Computed values

With PET-OMat-S (machine-learned potential), we obtain for CsGeI2Br (space group Fmmm, no. 69) a formation enthalpy of -1.0 eV/atom.